## H(ads) on Rh(111) predosed with F to 9.9 atoms per nm², slab cell with a surface area of 1.01 nm²
rev-vdW-DF2 results
shortest adsorbate-to-substrate H–Rh bond distance: 1.83 Å